Computed values

Cu2 In2 Pd3 (space group R-3m), under biaxial strain of -1% in the (0001) plane; DFT-r2SCAN; strain normal to the (0001) plane: 0.560 %
Hf1 S2 Se2 Ti1 (space group P-3m1), under biaxial strain of +0.5% in the (0001) plane; r2SCAN+D3(BJ); strain normal to the (0001) plane: -0.257 %
C1 Ge5 Pb1 Si4 Sn1 (space group R3), under biaxial strain of +0.8% in the (0001) plane; DFT-r2SCAN; strain normal to the (0001) plane: -0.288 %
Al1 B1 Ga3 Sb5 (space group R3m), under biaxial strain of +3% in the (0001) plane; DFT-r2SCAN; strain normal to the (0001) plane: -1.261 %